| Formula | Space group | System | Method | Remark | Volume per atom [Å³ per atom] |
|---|---|---|---|---|---|
| K4Na2SbBi | P-6m2, No. 187 | uniaxial strain ε = -3.6% along [1-100] | HSE | - | 38.0 |
| Fe2Ni2OsIr7 | Cmm2, No. 35 | - | GGA-PBEsol | - | 13.0 |
| La4Co2ZnCd2 | Pm | -3% biaxial strain in the (001) plane | MACE-MPA-0 (machine-learned potential) | - | 24.6 |
| Sc3TiO2 | P63/mmc, No. 194 | at 6 GPa | MACE-MPA-0 (machine-learned potential) | - | 13.5 |
| CrNi6Sb | P4/mmm, No. 123 | - | GGA-PBEsol | - | 11.6 |
| Zr2PdSi2 | Immm, No. 71 | - | GGA-PBEsol | - | 16.6 |
| USn | P63/mmc, No. 194 | - | r²SCAN | doubtful: it relaxed to a cell whose proportions differ from the given one's by over 8% | 31.3 |
| Pd4AuIn | C2/m | +1.6% biaxial strain in the (001) plane | GGA-PBEsol | - | 15.8 |